DFT results

Crystal, Case, Functional, Remark, Result
bare β-Ga2O3(010), "surface Ga atom (bonded to 3 O, and to S of the adsorbate; level with the adsorbate-free surface's top heavy atom; one of 2 alike) beside reacted EtSH (split into C2H5S (on Ga) and H (on O)), coverage 0.73 per nm²", PBEsol ΔSCF on r2SCAN+rVV10 geometries, "its lab check passed, but had no case like this; the surface is metastable, as it has a lower form; other products may be lower", core-level Ga 2p3/2 binding-energy shift (relative to the substrate's own line) -0.11 eV
bare amorphous InGaZnO4, "surface Ga atom (bonded to 4 O, and to C of the adsorbate; 0.9 Å below the adsorbate-free surface's top heavy atom) beside intact adsorbed MgCp2, coverage 0.86 per nm²", HSE06 ΔSCF on r2SCAN+rVV10 geometries, "its lab check passed, but had no case like this; one small patch, and a learned potential made the glass; partly dissociated, with a bond stretched by over 18%; at best metastable, as a reacted form is lower", core-level Ga 2p3/2 binding-energy shift (relative to the substrate's own line) -0.20 eV
pristine GaN(10-10), "surface Ga atom (bonded to 3 N, and to O of the adsorbate; level with the adsorbate-free surface's top heavy atom) beside the adsorbed product of the step MoO2Cl2 → MoO2Cl* + Cl*, coverage 1.01 per nm²", HSE06 ΔSCF on r2SCAN+rVV10 geometries, "its lab check passed, but had no case like this; the product may have lower forms", core-level Ga 2p3/2 binding-energy shift (relative to the substrate's own line) 0.19 eV
pristine GaAs(110), "surface Ga atom (bonded to 2 As, and to 2 O of the adsorbate; 0.6 Å below the adsorbate-free surface's top heavy atom) beside reacted O3 (split into O2 (on As and Ga) and O (on Ga)), coverage 0.74 per nm²", HSE06 ΔSCF on r2SCAN+rVV10 geometries, "its lab check passed, but had no case like this; other products may be lower", core-level Ga 2p3/2 binding-energy shift (relative to the substrate's own line) 0.60 eV
CH3-terminated amorphous SiO2 (4.1 Si-CH3 nm⁻²), "Ga atom (in a molecule with no bond to the surface; bonded to 3 C) of intact adsorbed GaEt3, coverage 0.69 per nm²", HSE06 ΔSCF on r2SCAN+rVV10 geometries, "not checked against measurements; one small patch, and a learned potential made the glass", core-level Ga 2p3/2 binding-energy shift (relative to Ga bonded to 3 C in gaseous GaEt3) -1.52 eV
bare monoclinic HfO2(-111), "Ga atom (bonded to 3 C, and to O of the surface) of intact adsorbed GaEt3, coverage 0.76 per nm²", r2SCAN ΔSCF on r2SCAN+rVV10 geometries, not checked against measurements, core-level Ga 2p3/2 binding-energy shift (relative to Ga bonded to 3 C in gaseous GaEt3) -1.68 eV; initial-state part of the Ga 2p3/2 shift (relative to Ga bonded to 3 C in gaseous GaEt3) -0.52 eV; final-state (screening) part of the Ga 2p3/2 shift (relative to Ga bonded to 3 C in gaseous GaEt3) -1.16 eV
"CoSi2(111) without adsorbates, its outer trilayer consisting of one Co plane between two Si planes", "Ga atom (in C4H10Ga; bonded to 2 C, and to Co and Si of the surface) of reacted GaEt3 (split into C4H10Ga (on Co and Si) and C2H5 (on Si)), coverage 0.91 per nm²", r2SCAN ΔSCF on r2SCAN+rVV10 geometries, not checked against measurements; other products may be lower, "core-level Ga 2p3/2 binding-energy shift (relative to Ga bonded to 3 C in gaseous GaEt3, after adding the adsorbate-free surface's work function) -1.64 eV; initial-state part of the Ga 2p3/2 shift (relative to Ga bonded to 3 C in gaseous GaEt3, after adding the adsorbate-free surface's work function) 1.09 eV; final-state (screening) part of the Ga 2p3/2 shift (relative to Ga bonded to 3 C in gaseous GaEt3, after adding the adsorbate-free surface's work function) -2.73 eV"